First-principles data

Formula	Symmetry	Method	Ag 4d projected DOS at the Fermi level (states/eV per Ag atom)	Hg 5d projected DOS at the Fermi level (states/eV per Hg atom)	In 5s projected DOS at the Fermi level (states/eV per In atom)	In 5p projected DOS at the Fermi level (states/eV per In atom)	Se 4p projected DOS at the Fermi level (states/eV per Se atom)
AgHg2InSe4	Cm, no. 8	r2SCAN+rVV10	0.011	0.001	0.00	0.00	0.010